Computed values

GFN1-xTB (tight binding) gives NbW$_3$S$_4$Se$_4$ in Imm2, No. 44 (ε_[001] = +3%, uniaxial) a density of states N(E) averaged over approximately E$_F$ ± 0.4 eV of 0.382 states/eV per atom, a total energy per atom referenced to zero strain of 7.502 meV/atom and a tension-positive uniaxial stress of 4.345 GPa.